[LAK on r2SCAN geometries] amorphous In-Ga-Zn-O (In:Ga:Zn = 2:2:1), O atom (bonded to 2 Ga and 1 Zn; 2.95 Å from the defect) at interstitial H (charge +1; as a hydroxyl; nearest metals Ga at 2.3 Å, Ga at 2.3 Å, Zn at 2.4 Å, Zn at 2.5 Å and In at 2.6 Å) (remark: such values missed their lab check; a learned potential made the glass; includes a lasting rearrangement of the glass): C_Q(¹⁷O) = 6.19 MHz
[r2SCAN] In-Ga-O in the amorphous phase (In:Ga at. ratio 3:1), O atom (bonded to 2 In and 2 Ga; to 1 In and 2 Ga without the defect; 2.70 Å from the defect) at an O vacancy holding one H (charge +1; as H on metal; the missing O was bonded to 3 In and 1 Ga; nearest metals Ga at 1.8 Å, In at 2.3 Å, In at 2.4 Å, In at 2.8 Å and In at 3.7 Å) (remark: such values missed their lab check; a learned potential made the glass): C_Q(¹⁷O) = -4.04 MHz, asymmetry parameter of the nuclear quadrupole interaction = 0.59
[r2SCAN] In-Ga-O in the amorphous phase (In:Ga at. ratio 1:1), O atom (bonded to 1 In and 2 Ga; to 2 In and 2 Ga without the defect; 2.99 Å from the defect) at interstitial H (charge -1; as a hydroxyl; nearest metals Ga at 2.4 Å, Ga at 2.5 Å, Ga at 2.5 Å, Ga at 2.8 Å and In at 2.9 Å) (remark: such values missed their lab check; a learned potential made the glass; it may ionize in a larger cell; metals trap two of the electrons, and in HSE06 such forms are almost never as stable as charge +1; includes a lasting rearrangement of the glass): C_Q(¹⁷O) = 4.65 MHz, asymmetry parameter of the nuclear quadrupole interaction = 0.64
[r2SCAN] amorphous In-Ga-Zn-O (In:Ga:Zn = 2:1:1), O atom (bonded to 1 In, 1 Ga and 1 Zn; 2.88 Å from the defect) at interstitial H (charge -1; as H on metal; nearest metals In at 1.8 Å, Zn at 1.9 Å, Zn at 1.9 Å, Zn at 2.3 Å and Ga at 3.2 Å) (remark: such values missed their lab check; a learned potential made the glass; usually not the lowest form at this charge): C_Q(¹⁷O) = 4.57 MHz, asymmetry parameter of the nuclear quadrupole interaction = 0.39
[LAK on r2SCAN geometries] amorphous In-Ga-Zn-O (In:Ga:Zn = 1:2:1), O atom (bonded to 2 Ga and 1 Zn at 1.81 to 2.00 Å), defect-free, quenched sample 1 (remark: such values missed their lab check; a learned potential made the glass): C_Q(¹⁷O) = 5.61 MHz
[r2SCAN] In₂O₃ in the amorphous phase, O atom (bonded to 4 In at 2.06 to 2.32 Å), defect-free, quenched sample 3 (remark: such values missed their lab check; a learned potential made the glass): C_Q(¹⁷O) = -1.47 MHz, asymmetry parameter of the nuclear quadrupole interaction = 0.56
[LAK on r2SCAN geometries] InGaZnO₄ in the amorphous phase, O atom (bonded to 2 Ga and 1 Zn; 3.57 Å from the defect) at interstitial H (charge -1; as a hydroxyl; nearest metals Zn at 2.5 Å, Ga at 2.7 Å, Zn at 2.7 Å, In at 2.8 Å and Zn at 2.8 Å) (remark: such values missed their lab check; a learned potential made the glass; metals trap two of the electrons, and in HSE06 such forms are almost never as stable as charge +1; includes a lasting rearrangement of the glass): C_Q(¹⁷O) = 4.40 MHz
[LAK on r2SCAN geometries] amorphous In-Zn oxide (In:Zn = 1:5), O atom (bonded to 1 In and 3 Zn; 3.06 Å from the defect) at interstitial H (charge +1; as a hydroxyl; nearest metals Zn at 2.5 Å, Zn at 2.5 Å, Zn at 2.6 Å, Zn at 2.7 Å and Zn at 2.8 Å) (remark: such values missed their lab check; a learned potential made the glass; includes a lasting rearrangement of the glass; the sign means little, as η is near 1): C_Q(¹⁷O) = -3.06 MHz
[HSE06 on r2SCAN geometries] In-Ga-O in the amorphous phase (In:Ga at. ratio 1:5), O atom (bonded to 1 In and 2 Ga; 3.12 Å from the defect) at an O vacancy (charge 0; the missing O was bonded to 1 In and 2 Ga; nearest metals In at 1.5 Å, Ga at 1.8 Å, Ga at 2.5 Å, Ga at 3.4 Å and Ga at 3.7 Å) (remark: such values missed their lab check; a learned potential made the glass): C_Q(¹⁷O) = 4.05 MHz
[HSE06 on r2SCAN geometries] In-Zn-O in the amorphous phase (In:Zn at. ratio 1:3), O atom (bonded to 4 Zn; 3.02 Å from the defect) at an O vacancy (charge +2; the missing O was bonded to 4 Zn; nearest metals Zn at 2.4 Å, Zn at 2.5 Å, Zn at 2.5 Å, Zn at 2.6 Å and Zn at 2.8 Å) (remark: such values missed their lab check; a learned potential made the glass): C_Q(¹⁷O) = 1.11 MHz
[r2SCAN] amorphous In-Ga-Zn-O (In:Ga:Zn = 1:1:2), O atom (neighbours Ga at 1.85 Å (which has 4 O), Zn at 1.96 Å (4 O), Zn at 2.06 Å (4 O), In at 2.27 Å (6 O); 2.86 Å from the defect) at an O vacancy (charge +2; the missing O was bonded to 1 In, 1 Ga and 2 Zn; nearest metals Zn at 2.4 Å, In at 2.4 Å, Zn at 2.6 Å, Ga at 2.8 Å and Ga at 3.6 Å) (remark: such values missed their lab check; a learned potential made the glass; includes a lasting rearrangement of the glass): C_Q(¹⁷O) = -2.27 MHz, asymmetry parameter of the nuclear quadrupole interaction = 0.69
[LAK on r2SCAN geometries] Ga-Zn-O in the amorphous phase (Ga:Zn at. ratio 1:5), O atom (bonded to 4 Zn; 3.15 Å from the defect) at an O vacancy holding one H (charge -1; as H on metal; the missing O was bonded to 1 Ga and 2 Zn; nearest metals Zn at 1.8 Å, Zn at 2.1 Å, Zn at 2.7 Å, Zn at 2.7 Å and Ga at 2.9 Å) (remark: such values missed their lab check; a learned potential made the glass; metals trap two of the electrons, and in HSE06 such forms are almost never as stable as charge +1; the sign means little, as η is near 1): C_Q(¹⁷O) = 1.68 MHz